Cu(111) on top of W-terminated WC(0001) by r²SCAN+rVV10 -> interface separation energy 4.16 J/m^2, interfacial work of adhesion (bounded above by 2γ of the metal) 3.71 J/m^2, θc 0 degrees, separation between the metal and substrate slabs 2.22 Å
Pnma YScO3(001) on Pnma CaZrO3(001) by r²SCAN+rVV10 -> work of separation per unit area 3.26 J/m^2, shortest nearest-neighbor distance across the interface 2.08 Å, interface dipole Δ 0.126 eV
film of Bi2S3(100) [Pnma] on Si3N4(10-10) [P31c] by r²SCAN+rVV10 with HSE06 band edges -> VBO (Bi2S3 − Si3N4) 0.0582 eV, CBO (Bi2S3 − Si3N4) -4.46 eV
Ga0.75In0.25As/In0.1875Al0.375Ga0.4375As0.75Sb0.25 interface grown on GaAs(001) by HSE06 + SOC -> CBO (In0.1875Al0.375Ga0.4375As0.75Sb0.25 − Ga0.75In0.25As) 0.470 eV, VBO (Ga0.75In0.25As − In0.1875Al0.375Ga0.4375As0.75Sb0.25) -0.186 eV, calculated band gap of Ga0.75In0.25As 0.950 eV, calculated band gap of In0.1875Al0.375Ga0.4375As0.75Sb0.25 1.23 eV
GaSb(111)A [F-43m]/BiI3(01-12) [R-3] stack by r²SCAN+rVV10 -> work of separation per unit area 0.649 J/m^2, shortest nearest-neighbor distance across the interface 2.60 Å, interface dipole Δ -0.273 eV
Pt2Si/Si(111) by r²SCAN with HSE06 band edges -> electron Schottky barrier 0.687 eV, hole Schottky barrier 0.432 eV; vs experiment: Pt2Si on Si: Schottky barrier for electrons = 0.78 eV
RuAl(110) on top of CaZrO3(001) by r²SCAN+rVV10 (remark: this method failed a lab check: a work of adhesion's change between two substrates) -> interface separation energy 1.47 J/m^2, interfacial work of adhesion (bounded above by 2γ of the metal) 1.47 J/m^2, θc 117 degrees
Ta(110) on top of CaF2(110) by r²SCAN+rVV10 with HSE06 band edges -> electron Schottky barrier 2.70 eV
Sr3MgO (#221) by r²SCAN+rVV10 (remark: the crystal is unstable) -> exothermicity of the reaction with Mg(s) 0.29 eV per Mg atom
PrH2(110) [Fm-3m]/CaBr2(010) [Pnnm] stack, fit 2 by r²SCAN+rVV10 (remark: this method failed a lab check: work of separation) -> work of separation per unit area 0.382 J/m^2
P-62m TaN(10-11) on P6/mmm TaB2(10-11) by r²SCAN+rVV10 -> work of separation per unit area 2.79 J/m^2, shortest nearest-neighbor distance across the interface 1.55 Å, V_CPD -0.336 eV
CaSO4(001) [Cmcm]/MoTe2(0001) [P63/mmc] stack, fit 2 by r²SCAN+rVV10 -> work of separation per unit area 0.260 J/m^2, shortest nearest-neighbor distance across the interface 3.20 Å, interface dipole Δ 0.0289 eV
Li3N(10-10) [P6/mmm]/AlSb(110) [F-43m] stack by r²SCAN+rVV10 -> work of separation per unit area 0.710 J/m^2, shortest nearest-neighbor distance across the interface 1.81 Å, interface dipole Δ -1.45 eV
stack of two HfSe3 monolayers by r²SCAN+rVV10 -> perpendicular interlayer spring constant per unit area (k⊥) 58.7 GPa/nm, shear stiffness Ks 16.0 GPa/nm, interlayer gap measured between outermost atom centers 3.20 Å
Rh7Ir5 (#65) by DFT-r2SCAN -> D_calc 16.72 g/cm3, decomposition energy (negative if stable) 4 meV/atom, cohesive energy (E_coh) 6.16 eV per atom, N(EF) 1.10 per eV per atom
film of Al2O3(0001) [R-3c] on InP(111)B [F-43m] by r²SCAN+rVV10 with HSE06 band edges -> VBO (Al2O3 − InP) -2.47 eV, CBO (Al2O3 − InP) 4.35 eV
GaSb0.875P0.125/Mg0.375Cd0.625Se interface grown on GaSb(110) by HSE06 + SOC -> VBO (GaSb0.875P0.125 − Mg0.375Cd0.625Se) 1.79 eV, calculated band gap of GaSb0.875P0.125 0.420 eV, calculated band gap of Mg0.375Cd0.625Se 2.01 eV
NiGeTeO6 (P312) by r²SCAN+U -> calculated bandgap 2.9 eV
monolayer YOBr stacked on monolayer ZrNBr by HSE06 with r²SCAN's spin-orbit shift -> calculated band gap of ZrNBr 2.58 eV, calculated band gap of YOBr 5.89 eV
YNi2(111) [Fd-3m] deposited on Cr2O3(0001) [R-3c] by r²SCAN+rVV10 with HSE06 band edges (remark: this method failed a lab check: a barrier's change between two metals on one substrate) -> electron Schottky barrier 1.68 eV, hole Schottky barrier 2.86 eV
monolayer SnSe2 on Ti(0001) by r²SCAN+rVV10 (remark: the sheet didn't stay whole) -> work of adhesion W_adh for rigid separation 6.88 J/m^2, sheet-to-surface distance 1.85 Å, work function Φ of the contact 4.65 eV, vacuum level shift on adding the 2D layer 1.09 eV
film of PbTe(100) [Fm-3m] on Si2CN4(100) [Aea2] by r²SCAN+rVV10 with HSE06 band edges -> VBO (PbTe − Si2CN4) 2.52 eV, CBO (PbTe − Si2CN4) -2.87 eV
Sn(101) [I41/amd]/Ra(110) [Im-3m] stack by r²SCAN+rVV10 -> work of separation per unit area 1.53 J/m^2, shortest nearest-neighbor distance across the interface 3.49 Å, V_CPD 2.11 eV
film of NaYS2(10-11) [R-3m] on MoO3(100) [Pnma] by r²SCAN+rVV10 with HSE06 band edges -> VBO (NaYS2 − MoO3) 2.59 eV, CBO (NaYS2 − MoO3) 2.56 eV
CuZn(110) on top of NaTaO3(001) by r²SCAN+rVV10 -> separation between the metal and substrate slabs 2.51 Å
Al(100) [Fm-3m]/InGaN2(100) [Pmc21] [wurtzite (11-20)] stack by r²SCAN+rVV10 -> shortest nearest-neighbor distance across the interface 1.89 Å, interface dipole Δ 0.716 eV
film of SiSe2(010) [Ibam] on As2Se3(010) [P21/c] by r²SCAN+rVV10 with HSE06 band edges -> VBO (SiSe2 − As2Se3) -0.661 eV, CBO (SiSe2 − As2Se3) 0.0307 eV
HfO2/Pd interface by r²SCAN with HSE06 band edges (remark: a learned potential made the glass; doubtful) -> hole Schottky barrier 2.93 eV
Co6GaGe (#123) by DFT-r2SCAN -> D_calc 9.08 g/cm3, decomposition energy (negative if stable) 12 meV/atom, cohesive energy (E_coh) 4.42 eV per atom, N(EF) 0.39 per eV per atom
film of CaSnO3(0001) [R-3] on SiO2(10-10) [P3221] by r²SCAN+rVV10 with HSE06 band edges -> VBO (CaSnO3 − SiO2) 0.712 eV, CBO (CaSnO3 − SiO2) -2.35 eV
P21/m TaSe3(10-1) on Pnma PtSi(100) by r²SCAN+rVV10 -> work of separation per unit area 0.730 J/m^2, shortest nearest-neighbor distance across the interface 2.36 Å, V_CPD 0.0922 eV
Ti3Al(10-10) [P63/mmc]/HoN(100) [Fm-3m] stack by r²SCAN+rVV10 (remark: this method failed a lab check: work of separation) -> work of separation per unit area 2.26 J/m^2